Calculated properties

Ti4Fe5Ga (space group P4/mmm), (101) surface, 5.7 Å film / PBEsol / E_surf 3.0 J/m²
Ca5RhPd4 (space group P4/mmm), (110) surface, 7.4 Å film / SevenNet-0 (machine-learned potential) / E_surf 0.6 J/m²
ordered In0.5Ga0.5Sb (110) surface (space group No. 26), 15.4 Å thin film / PBEsol / E_surf 0.4 J/m²
ZnInSn (110) surface (space group No. 216), 18.6 Å thin film / HISS (remark: doubtful: it includes the strain energy of another functional's geometry) / E_surf 0.5 J/m²
NiCu5 (010) surface (space group No. 38), 7.5 Å thin film / r2SCAN+rVV10 (remark: doubtful: it includes the strain energy of another functional's geometry) / E_surf 2.2 J/m²
Ti4CSb2 (space group I4/mmm), (001) surface, 7.0 Å film / PBEsol / E_surf 0.8 J/m²
MgNiSi (space group Pnma), (010) surface, 11.9 Å film / HSEsol (remark: doubtful: it includes the strain energy of another functional's geometry) / E_surf 1.6 J/m²
Pb3Sn2Se5 (010) surface (space group No. 71), 9.1 Å thin film / PBEsol / E_surf 0.3 J/m²
ScNbP (space group Pnma), (110) surface, 9.4 Å film / PBEsol / E_surf 2.2 J/m²
Zr3Ti2Ag (space group P4/mmm), (110) surface, 10.8 Å film / PET-OMat-S (machine-learned potential) / E_surf 1.4 J/m²
Ba4Mg3 (101) surface (space group No. 139), 12.5 Å thin film / r²SCAN (remark: doubtful: it includes the strain energy of another functional's geometry) / E_surf 0.5 J/m²
Sr2Sn2Bi (space group Cmmm), (110) surface, 4.4 Å film / r²SCAN / E_surf 0.6 J/m²